At the r²SCAN+rVV10 level, the etch reaction LaF3(s) + TMEDA(g) → LaF3(TMEDA)(g) (TMEDA = tetramethylethylenediamine) of LaF3 (bulk) (P-3c1) shows a ΔE_rxn per atom removed (overall reaction) of 2.75 eV. According to ωB97M-V//r²SCAN+rVV10, the reaction Zr* + 4 F* + 4 Hhfac(g) → Zr vacancy + Zr(hfac)4(g) + 4 HF(g) at a top Zr atom (originally bonded to 6 F) on β-ZrF4 (100) surface (surface unit cell of 1.54 nm²) (remark: r2SCAN+rVV10 missed its lab check on which materials etch) has a ΔE_rxn per atom removed (overall reaction) of 2.70 eV. According to ωB97M-V//r²SCAN+rVV10, the etch reaction NiCl2(s) + 2 CO(g) → NiCl2(CO)2(g) of NiCl2 (bulk) (R-3m) (remark: only r2SCAN+rVV10 has a lab check's verdict) has a ΔE_rxn per atom removed (overall reaction) of 1.51 eV. According to HSE06-D3(BJ)//r²SCAN+rVV10, the reaction Ga* + 3 F* + 2 HCOOH(g) → Ga vacancy + GaF(HCOO)2(g) + 2 HF(g) at a top Ga atom (originally bonded to 5 F) on fivefold site of GaF3(01-12) (surface unit cell of 2.01 nm²) (remark: r2SCAN+rVV10 missed its lab check on which materials etch) has a ΔE_rxn per atom removed (overall reaction) of 3.70 eV. At the HSE06-D3(BJ)//r²SCAN+rVV10 level, the reaction Zr* + 4 F* + PMe3(g) → Zr vacancy + ZrF4(PMe3)(g) at a top Zr atom (originally bonded to 6 F) on β-ZrF4(-111) (1.80 nm² cell) (remark: not checked against measurements) shows a ΔE_rxn per atom removed (overall reaction) of 1.51 eV. According to rev-vdW-DF2//r²SCAN+rVV10, the reaction Hf* + 4 F* + CO(g) → Hf vacancy + HfF4(CO)(g) at a top Hf atom (originally bonded to 6 F) on non-crystalline HfF4 (surface unit cell of 1.39 nm²) (remark: not checked against measurements; one site of one small amorphous model) has a ΔE_rxn per atom removed (overall reaction) of 1.94 eV. According to rev-vdW-DF2//r²SCAN+rVV10, the reaction Sc* + 3 F* + 2 CO(g) → Sc vacancy + ScF3(CO)2(g) at a top Sc atom (originally bonded to 5 F) on fivefold site of ScF3(100) (surface unit cell of 1.62 nm²) (remark: not checked against measurements; the vacancy's form may be peculiar to r2SCAN+rVV10) has a ΔE_rxn per atom removed (overall reaction) of 4.01 eV. According to rev-vdW-DF2//r²SCAN+rVV10, the etch reaction SnF4(s) + PMe3(g) → SnF4(PMe3)(g) of SnF4 (bulk) (I4/mmm) (remark: only r2SCAN+rVV10 has a lab check's verdict) has a ΔE_rxn per atom removed (overall reaction) of 0.04 eV. According to RPBE//r²SCAN+rVV10, the reaction Hf* + 4 F* + 4 CH4(g) → Hf vacancy + Hf(CH3)4(g) + 4 HF(g) at a top Hf atom (originally bonded to 5 F and 1 O) on a-HfO2 surface, F surface density 6.7 nm⁻² (surface unit cell of 1.19 nm²) (remark: r2SCAN+rVV10 missed its lab check on which materials etch; one patch of a glass that a learned potential made; the surface is metastable, as it has a lower form) has a ΔE_rxn per atom removed (overall reaction) of 11.08 eV. According to HSE06-D3(BJ)//r²SCAN+rVV10, the reaction Ga* + 3 HCl(g) + 2 pyridine(g) → Ga vacancy holding 3 H + GaCl3(py)2(g) (py = pyridine) at a top Ga atom (originally bonded to 3 O) on clean (010)-oriented β-Ga2O3 slab (surface unit cell of 1.37 nm²) (remark: not checked against measurements; the surface is metastable, as it has a lower form) has a ΔE_rxn per atom removed (overall reaction) of -6.05 eV. According to rev-vdW-DF2//r²SCAN+rVV10, the reaction Al* + 3 F* + CH3OH(g) → Al vacancy + AlF2(OCH3)(g) + HF(g) at a top Al atom (originally bonded to 3 O and 3 F) on F-terminated α-Al2O3(0001) (15.3 F/nm²) (surface unit cell of 1.37 nm²) (remark: r2SCAN+rVV10 missed its lab check on which materials etch) has a ΔE_rxn per atom removed (overall reaction) of 4.47 eV. At the RPBE//r²SCAN+rVV10 level, the reaction Al* + 3 F* + SiH4(g) → Al vacancy + AlHF2(g) + SiH3F(g) at a top Al atom (originally bonded to 5 F) on α-AlF3(11-20) surface (surface unit cell of 1.39 nm²) (remark: r2SCAN+rVV10 missed its lab check on which materials etch) shows a ΔE_rxn per atom removed (overall reaction) of 2.69 eV. According to r²SCAN+rVV10, the reaction Zn* + 2 F* + H(Me2amd)(g) → Zn vacancy + ZnF(Me2amd)(g) + HF(g) (Me2amd = N,N'-dimethylacetamidinate) at a top Zn atom (originally bonded to 5 F) on ZnF2(110) (surface unit cell of 1.65 nm²) (remark: this method missed its lab check on which materials etch) has a ΔE_rxn per atom removed (overall reaction) of 3.88 eV. According to ωB97M-V//r²SCAN+rVV10, the reaction Co* + 2 Cl* + 2 C2H6(g) → Co vacancy + Co(C2H5)2(g) + 2 HCl(g) at a top Co atom (originally bonded to 5 Cl) on CoCl2(10-14) (surface unit cell of 1.49 nm²) (remark: r2SCAN+rVV10 missed its lab check on which materials etch; another spin state is close in energy) has a ΔE_rxn per atom removed (overall reaction) of 7.41 eV. According to RPBE//r²SCAN+rVV10, the etch reaction SnO2(s) + 4 CH3OH(g) → Sn(OCH3)4(g) + 2 H2O(g) of SnO2 (bulk) (P42/mnm) (remark: only r2SCAN+rVV10 has a lab check's verdict) has a ΔE_rxn per atom removed (overall reaction) of 1.04 eV. At the rev-vdW-DF2//r²SCAN+rVV10 level, the reaction Ti* + 4 F* + 2 Hhfac(g) → Ti vacancy + TiF2(hfac)2(g) + 2 HF(g) at a top Ti atom (originally bonded to 4 O and 2 F) on (101) facet of anatase TiO2, fluorinated with 10.3 F per nm² (surface unit cell of 1.16 nm²) (remark: r2SCAN+rVV10 missed its lab check on which materials etch) shows a ΔE_rxn per atom removed (overall reaction) of 3.02 eV. At the rev-vdW-DF2//r²SCAN+rVV10 level, the etch reaction 1/2 Cu2O(s) + CH3OH(g) → Cu(OCH3)(g) + 0.5 H2O(g) of bulk Cu2O (Pn-3m) (remark: only r2SCAN+rVV10 has a lab check's verdict) shows a ΔE_rxn per atom removed (overall reaction) of 2.74 eV. According to RPBE//r²SCAN+rVV10, the etch reaction CaF2(s) + CH3COOH(g) → CaF(CH3COO)(g) + HF(g) of CaF2 (bulk) (Fm-3m) (remark: only r2SCAN+rVV10 has a lab check's verdict) has a ΔE_rxn per atom removed (overall reaction) of 2.92 eV. At the r²SCAN+rVV10 level, the reaction In* + 3 HCl(g) + pyridine(g) → In vacancy holding 3 H + InCl3(py)(g) (py = pyridine) at a top In atom (originally bonded to 5 O) on clean bixbyite In2O3(111) (surface unit cell of 1.78 nm²) (remark: not checked against measurements; the last uptake includes an O atom's return to its site) shows a ΔE_rxn per atom removed (overall reaction) of -2.79 eV. At the rev-vdW-DF2//r²SCAN+rVV10 level, the etch reaction InF3(s) + 2 HNMe2(g) → InF(NMe2)2(g) + 2 HF(g) of InF3 (bulk) (R-3c) (remark: only r2SCAN+rVV10 has a lab check's verdict) shows a ΔE_rxn per atom removed (overall reaction) of 3.76 eV. At the RPBE//r²SCAN+rVV10 level, the reaction Hf* + 4 F* + 2 Si(CH3)3(OCH3)(g) → Hf vacancy + HfF2(OCH3)2(g) + 2 SiF(CH3)3(g) at a top Hf atom (originally bonded to already come out onto the surface, 6.3 Å from its site, and has 6 F) on fluorinated m-HfO2(-111), F areal density 18.3 × 10¹⁴ cm⁻² (1.31 nm² cell of a rebuilt version of the surface) (remark: r2SCAN+rVV10 missed its lab check on which materials etch; the surface has many rebuilt forms, and lower ones may exist; the surface is metastable, as it has a lower form) shows a ΔE_rxn per atom removed (overall reaction) of 0.72 eV. According to HSE06-D3(BJ)//r²SCAN+rVV10, the etch reaction LaCl3(s) + 2 Hacac(g) → LaCl(acac)2(g) + 2 HCl(g) of LaCl3 (bulk) (P63/m) (remark: only r2SCAN+rVV10 has a lab check's verdict) has a ΔE_rxn per atom removed (overall reaction) of 2.82 eV. At the r²SCAN+rVV10 level, the etch reaction ZnCl2(s) + 2 CH4(g) → Zn(CH3)2(g) + 2 HCl(g) of ZnCl2 (bulk) (Pna21) shows a ΔE_rxn per atom removed (overall reaction) of 4.73 eV. According to ωB97M-V//r²SCAN+rVV10, the etch reaction YF3(s) + PMe3(g) → YF3(PMe3)(g) of bulk YF3 (Pnma) (remark: only r2SCAN+rVV10 has a lab check's verdict) has a ΔE_rxn per atom removed (overall reaction) of 3.64 eV. According to r²SCAN+rVV10, the reaction Zn* + 2 HCl(g) + 2 CH3CN(g) → Zn vacancy holding 2 H + ZnCl2(CH3CN)2(g) at a top Zn atom (originally bonded to 3 O) on adsorbate-free wurtzite ZnO(10-10) (surface unit cell of 1.34 nm²) (remark: not checked against measurements) has a ΔE_rxn per atom removed (overall reaction) of -2.37 eV.